First-principles data

compound; space group; method; remark; result
SrRuHgH6; R3m; GGA-PBEsol; -; "hole mass (harmonic mean over directions) 3.395 m_e; shear modulus (Hill average) 20.26 GPa; Young's modulus (Hill average) 52.37 GPa; elastic constant C11 108.0 GPa; elastic constant C12 34.10 GPa"
MgCd3S2Te2; Cm; r2SCAN meta-GGA; doubtful; hole mass (harmonic mean over directions) 0.337 m_e
NaCaBi; F-43m; GGA-PBEsol; -; "hole mass (harmonic mean over directions) 1.591 m_e; shear modulus (Hill average) 15.50 GPa; Young's modulus (Hill average) 38.81 GPa; elastic constant C11 46.82 GPa; elastic constant C12 15.72 GPa"
CsRbCaF4; I4mm; GGA-PBEsol; doubtful; hole mass (harmonic mean over directions) 2.982 m_e
Al3SbAs2; I-4m2; TASK; -; hole mass (harmonic mean over directions) 0.283 m_e
Ge4S7O; P1; HSE06 hybrid DFT; -; "hole mass (harmonic mean over directions) 0.817 m_e; shear modulus (Hill average) 17.23 GPa; Young's modulus (Hill average) 40.49 GPa; highest zone-centre vibration of the computed cell 813.6 cm⁻¹; energy of mixing from GeO2 and GeS2 in the P41212 structure 28.15 meV/atom; Poisson's ratio (Hill average) 0.175"
MgZn3Se3Te; Cm; GGA-PBEsol; -; "hole mass (harmonic mean over directions) 0.270 m_e; shear modulus (Hill average) 21.67 GPa; Young's modulus (Hill average) 57.42 GPa; highest zone-centre vibration of the computed cell 302.6 cm⁻¹; energy of mixing from Zn4Se3Te and Mg4Se3Te in the Cm structure 11.34 meV/atom; Poisson's ratio (Hill average) 0.325"
ordered Ba0.5Sr0.5Si2; F-43m; r2SCAN meta-GGA; -; hole mass (harmonic mean over directions) 0.294 m_e
BeZnSnSiAs4; I-4; GGA-PBEsol; -; hole mass (harmonic mean over directions) 0.138 m_e
ordered Mg0.75Hg0.25O; C2/m; r2SCAN meta-GGA; -; hole mass (harmonic mean over directions) 1.229 m_e
ordered W0.25Mo0.75S2; P-6m2; r²SCAN+D3(BJ); -; hole mass (harmonic mean over directions) 0.748 m_e
ZnGeTeO6; P312; HSE06 hybrid DFT; doubtful; hole mass (harmonic mean over directions) 3.320 m_e